DFT results

Compound  Symmetry  Method  Remark  ΔE<sub>mix</sub> vs. P4/nmm Nb<sub>2</sub>Se and P4/nmm Nb<sub>2</sub>S [meV per atom]
Nb<sub>8</sub>SSe<sub>3</sub>  I4mm, No. 107  r²SCAN  doubtful: it includes the strain energy of another functional's geometry  2.451